crystal & space group & case & method & remark & result \\
\hline
InGaZnO$_4$ in the amorphous state & - & reaction In-O + H2O → In-OH + H-O of one molecule with one In-O bond, at one 2.13 Å bond picked for a low transition state, with the attacked In bonded to 5 O, and the leaving O to 1 Ga and 2 In at angles of 94° and 120° to the bond, in the product & r²SCAN+rVV10 & a learned potential made the glass; other bonds change too; the attacked bond doesn't fully break & r(In_attacked–O_leaving) 2.47 Å; In–O distance (attacked atom to the molecule's O) 2.14 Å; d(O_molecule–H_transferred) 1.80 Å; O···H distance (leaving atom to transferred atom) 0.98 Å \\
initially bare m-HfO$_2$(-111) after substitution of 3.1 O/nm² by 2 Br per O removed & - & removal of one surface atom as HfBr4(g), 1.31 nm² supercell & rev-vdW-DF2//r²SCAN+rVV10 & not checked against measurements; an upper bound & energy cost of removal at the easiest site found, with any ligands abstracted from the surface 5.13 eV \\
removal of one neutral bromine atom from gaseous TaBr$_5$⁻ to leave TaBr$_4$⁻ & - & - & ωB97M-V//ωB97X-D3(BJ) & not checked against measurements & reaction energy for dissociation at 0 K 3.39 eV \\
HfO$_2$ on InGaZn$_4$O$_7$ (both amorphous) & - & added F atom (bonded to 1 Ga at 1.91 Å and 1 Hf at 2.12 Å with an angle of 145°; 0.3 Å into the amorphous InGaZn4O7 from the interface) at an O vacancy with added F (charge +1; 0.3 Å into the amorphous InGaZn4O7 from the interface) in a stack & HSE06 ΔSCF & atoms' shifts narrowly missed their lab check; one small model of the interface & energy of the F 1s core level below the valence band maximum (VBM) of amorphous InGaZn$_4$O$_7$, calibrated to a single measured line 683.44 eV \\
midpoint geometry between the AbA-BcB and AbA-CaC stacking orders of R-type bilayer WS$_2$ & - & planes listed from the bottom, A/B/C for anions, doped via symmetric top and back gates, Fermi-Dirac smearing of 300 K, atomic coordinates frozen & rev-vdW-DF2 with spin-orbit coupling & not checked against measurements & change in electronic free energy on switching from AbA BcB stacking at a fixed doping of 3×10¹³ holes per square centimetre 16.28 meV per unit cell; change in electronic free energy on switching from AbA BcB stacking at a fixed doping of 1×10¹³ holes per square centimetre 15.74 meV per unit cell; change in electronic free energy on switching from AbA BcB stacking at a fixed doping of 0.3×10¹³ holes per square centimetre 15.48 meV per unit cell; electronic free energy relative to AbA BcB stacking with no carriers 15.36 meV per unit cell; change in electronic free energy on switching from AbA BcB stacking at a fixed doping of 0.3×10¹³ electrons per square centimetre 15.37 meV per unit cell; change in electronic free energy on switching from AbA BcB stacking at a fixed doping of 1×10¹³ electrons per square centimetre 15.37 meV per unit cell \\
gas-phase dissociative ionization e⁻ + HNEt2 → NHEt + C2H5⁺ + 2 e⁻ & - & parent molecule: diethylamine & PBE0-D3(BJ)//ωB97X-D3(BJ) & - & minimum energy thermochemically required for the reaction at 0 K 11.47 eV \\
one Mo atom adsorbed on the bare (0001) surface of α-Al$_2$O$_3$ & - & unreacted on the surface & DFT-PBEsol & the same calculation in r2SCAN+rVV10 missed its lab check & −E$_{ads}$, relative to the free atom (positive for stable adsorption) 1.59 eV \\
aqueous half-reaction [Ce(OH)3(H2O)4]⁺ + e⁻ ⇌ [Ce(OH)3(H2O)3] + H2O & - & - & r²SCAN-D4/SMD//B3LYP-D4 with 12 explicit outer waters & the method's mean absolute error on like measurements is 0.30 V; Ce's f orbital was held fixed, which can move it by several kJ/mol & standard reduction potential E° versus the standard hydrogen electrode 0.05 V \\
HfF$_4$ (amorphous) & - & reaction HfBr2* + 2 F* → Hf vacancy + HfF2Br2(g) at a top Hf atom (originally bonded to 6 F), 1.39 nm² supercell & HSE06-D3(BJ)//r²SCAN+rVV10 & not checked against measurements; one site of one small amorphous model & etch product desorption energy 2.75 eV \\
reactant complex for MoCl$_5$ + cyclo[OSiH$_2$OSiH$_2$] → Mo(OSiH$_2$OSiH$_2$Cl)Cl$_4$ in the gas phase & - & doublet; second reactant: a molecular model of a siloxane ring of two Si; surface modeled: silica & PW6B95-D3(BJ)//ωB97X-D3(BJ) & not checked against measurements & 298 K enthalpy referenced to the isolated reactants -84.4 kJ mol⁻¹ \\
Al(CH$_2$CHCH$_2$)(C$_2$H$_5$)$_2$(ads) on NiAl(110) with Al/Ni termination & - & - & rev-vdW-DF2 & - & shortest Al–Ni bond length between adsorbate and surface 2.42 Å; shortest bond between an Al atom of the adsorbate and an Al atom of the surface 2.79 Å; shortest C–Ni bond length between adsorbate and surface 2.09 Å; shortest C–Al bond length between adsorbate and surface 2.17 Å; d$_{max}$(Al-C) within the adsorbate 2.42 Å; maximum C-C bond length within the adsorbate 1.54 Å \\
the aqueous reaction HF + Ti(OH)3(OSi(OH)3) → Si(OH)4 + TiF(OH)3 & - & undissociated molecules at 1 mol/L in pure water, no explicit solvent & r²SCAN-D4/SMD//B3LYP-D4 & checked against only a few measurements; the continuum hydrates HF too weakly & reaction Gibbs energy Δ$_r$G at 25 °C -47.1 kJ mol⁻¹ \\
surface reaction CH$_2$C(O)CHCCH_ads → CH$_2$C(O)CHC_ads + CH_ads over Mo(110) & - & - & optB88-vdW//rev-vdW-DF2 & not checked against measurements & surface reaction energy ΔE, each adsorbate in its own cell -0.26 eV \\
amorphous In-Ga-Zn oxide (In:Ga:Zn = 10:1:1) & - & O atom (bonded to 3 In; 3.84 Å from the defect) at interstitial H (charge -1; as a hydroxyl; nearest metals In at 2.5 Å, In at 2.6 Å, In at 2.8 Å, In at 2.8 Å and Zn at 3.4 Å) & DFT-r2SCAN & not checked against measurements; a learned potential made the glass; it may ionize in a larger cell; metals trap two of the electrons, and in HSE06 such forms are almost never as stable as charge +1; without the cell's charged background, about 0.2 eV higher per unit of positive charge; with the core hole its sign may differ & initial-state O 1s core-level binding energy shift relative to the O average in the defect-free film -0.43 eV; initial-state O 1s core-level shift (CLS) from the same atom's binding energy in the pristine structure -0.09 eV \\
gaseous ZnEt(OMe) & - & name: ethyl(methoxo)zinc & B2GP-PLYP-D3(BJ)//ωB97X-D3(BJ) & not checked against measurements; the ion is at best metastable & electron affinity E(optimized neutral) − E(optimized anion) -0.16 eV; vertical detachment energy (VDE) of the anion 0.68 eV \\
reaction Rh(MeCp)(chd)* → Rh(MeCp)* + chd* on Rh(111) & - & chd: 1,3-cyclohexadiene & harmonic transition-state theory on RPBE//rev-vdW-DF2 & the saddle is mainly another motion than the bond's breaking; the reactant is unbound in this method, so this means little & log10(k$_1$/s⁻¹), forward step, T = 200 °C 1.6; log10(k$_1$/s⁻¹), forward step, T = 300 °C 3.5; log10(k$_1$/s⁻¹), forward step, T = 400 °C 4.9 \\
NH$_2$/NH-terminated β-Si$_3$N$_4$(0001) (6.0 NH$_2$ nm⁻², 6.0 NH nm⁻²) & - & reaction N-Si(SiCl3)Cl2* + H → N-Si(SiCl3)Cl* + HCl (ligand's removal by a hydrogen atom; following N-H* + Si2Cl6 → N-Si(SiCl3)Cl2* + HCl; the grafted Si is bonded to one NH of the surface; SiCl3 = trichlorosilyl), 1.50 nm² supercell & RPBE//r²SCAN+rVV10 & not checked against measurements & activation energy with respect to the adsorbed reactant 0.27 eV; TS energy vs. separated reactants 0.38 eV; E$_a$,rev (from adsorbed products) 0.70 eV; maximum uphill energy along the full pathway through desorption, from any state to any later one 0.38 eV \\
w-GaN:Dy with Dy at 25% of cation sites & - & fully relaxed Ga$_{36}$Dy$_{12}$N$_{48}$ supercell, one special quasi-random structure & DFT-PBEsol & not checked against measurements & a lattice parameter 3.341 Å; unit-cell dimension along the c axis 5.281 Å \\
the gas-phase dissociative electron attachment e⁻ + Mg(OH)(OEt) → Mg(OEt)⁻ + OH & - & - & ωB97M-V//ωB97X-D3(BJ) & not checked against measurements & minimum energy thermochemically required for the reaction at 0 K 3.40 eV \\
wurtzite AlN with B on 25% of the cation sites, with the dopants filling whole columns along c & - & stress-free, Al36B12N48 cell, single domain & DFT-HSE06 & the same calculation in r2SCAN+rVV10 missed its lab check & piezoelectric charge coefficient (d33) 4.7 pm/V; piezoelectric charge coefficient (d31) -1.8 pm/V; piezoelectric charge coefficient (d15) -1.1 pm/V; piezoelectric strain coefficient d33,f of a laterally clamped film, along c 3.44 pm/V \\
isolated neutral F–Kr diatomic system & - & lowest of the calculated electronic states & scalar-relativistic r²SCAN & - & excitation energy from the lowest to the next electron configuration found at 0.25 Å 0.74 eV; excitation energy from the lowest to the next electron configuration found at 2.4 Å 0.78 eV \\
ZrHfO$_4$ & #7 & Al–Al complex (Al$_{Hf}$–Al$_{Hf}$), polar orthorhombic phase, Hf and Zr in alternate (001) planes, charge -2, atom: O with 1 Al at 1.85 Å and 2 Zr at 2.01 to 2.15 Å, 1.9 Å from the defect & PBEsol ΔSCF on r²SCAN geometries & such values missed their lab check & ΔE$_B$(O 1s) relative to the same site in the perfect lattice -1.06 eV; O 1s core-level binding energy shift relative to the average over O sites in the perfect crystal -0.83 eV \\
a single Cu adatom on Cu(100) with a quarter monolayer of O & - & - & r²SCAN+rVV10 & the added element's arrangement is assumed & minimum adatom–Cu distance in the ground-state adsorption geometry 2.39 Å; adsorption height at the most stable site, measured from the clean surface's topmost atom 0.81 Å; net atomic charge from Bader analysis at the most stable site 0.08 e; absolute Hirshfeld spin moment of the adatom at its most stable site 0.00 Bohr magnetons \\
the gas-phase dissociation Nb(NtBu)Cl3 → NbCl3 + NtBu & - & - & ωB97M-V//ωB97X-D3(BJ) & not checked against measurements & bond cleavage energy at 0 K 5.45 eV \\
short-circuited SrRuO$_3$/PbTiO$_3$/SrRuO$_3$ (001) capacitor with a tetragonal P4mm film and RuO$_2$-terminated electrodes & - & 25 cation planes thick, ending in PbO, cubic perovskite SrRuO3 strained to fit the film, abrupt single-domain model, planes counted from the interface that the polarization points away from & r²SCAN+rVV10 & not checked against measurements & local cation–anion polar displacement normal to the interface at cation plane 25 0.36 Å \\
a-Ta$_2$O$_5$ with a surface OH coverage of 4.7 per nm² & - & reaction O-H* + Hf(NMe2)4 → O-Hf(NMe2)3* + HNMe2 (Hf(NMe2)4 = tetrakis(dimethylamido)hafnium) at a full inhibitor layer of acetylacetone (enol) (bound by Hacac + OH* → C5H7O2* + H2O; 3.1 per nm²), surface cell area 1.27 nm² & optB88-vdW//r²SCAN+rVV10 & not checked against measurements; from a constrained structure, not a true saddle; one patch of a glass that a learned potential made; the slab has a lower form & apparent activation energy relative to the separated reactants -0.64 eV; energy barrier with respect to the adsorbed state 0.48 eV \\
the gas-phase dissociation TeOF2⁻ → TeOF⁻ + F & - & - & ωB97M-V//ωB97X-D3(BJ) & not checked against measurements & reaction energy for dissociation at 0 K 4.19 eV \\
aqueous-phase reaction [Ru(H$_2$O)$_6$]²⁺ + C$_2$H$_7$NO → [Ru(C$_2$H$_7$NO)(H$_2$O)$_4$]²⁺ + 2 H$_2$O & - & ligand, in any protonation state: ethanolamine & ωB97M-V/SMD//B3LYP-D4 with no outer waters & this method missed its lab check; the method's mean absolute error on like measurements is 8.1 log units & log stability constant (log₁₀ K) at 25 °C 12.2; ΔG°_rxn(25 °C) -69.7 kJ mol⁻¹ \\
amorphous In-Ga-Zn oxide (In:Ga:Zn = 2:1:2) & - & Zn atom (bonded to 4 O at 1.91 to 2.10 Å), defect-free, quenched sample 3 & HSE06 on r²SCAN geometries & such values missed their lab check; a learned potential made the glass & ⁶⁷Zn quadrupolar coupling constant C_Q 25.3 MHz \\
hydroxylated monoclinic ZrO2(-111), with 4.5 bridging OH per nm² & - & surface Zr atom (bonded to 6 O, and to F of the adsorbate; 1.5 Å below the adsorbate-free surface's top heavy atom; one of 2 alike) beside reacted ClF3 (split into ClF (on O) and 2 × F (on Zr)), coverage 0.75 per nm² & r²SCAN ΔSCF on r²SCAN+rVV10 geometries & its lab check passed, but had no case like this; other products may be lower; less sure for a transition metal in a compound & XPS chemical shift of Zr 3d5/2 from the substrate component 0.12 eV; ΔBE_initial(Zr 3d5/2) vs. substrate peak -0.07 eV; Zr 3d5/2 XPS shift due to final-state effects, measured from the substrate's own peak 0.19 eV \\
electron-impact ion-pair formation from gas-phase GeH(OH)$_2$ yielding GeH(OH)⁺ and OH⁻ & - & - & CCSD(T)//ωB97X-D3(BJ) & not checked against measurements & minimum energy thermochemically required for the reaction at 0 K 10.07 eV \\
bare Co(0001) & - & surface Co atom (bonded to 9 Co, and to C of the adsorbate; 0.2 Å above the adsorbate-free surface's top heavy atom; one of 2 alike) beside reacted W(CO)6 (split into C5O5W (on Co) and CO (on Co)), coverage 1.19 per nm² & RPBE ΔSCF on r²SCAN+rVV10 geometries & its lab check passed, but had no case like this; other products may be lower; about the mean of a spin-split line & XPS chemical shift of Co 2p3/2 from the substrate component -0.20 eV \\